DFT results

r2SCAN gives YBaS2 (space group Fd-3m) a volume of 26.0 Å^3/atom.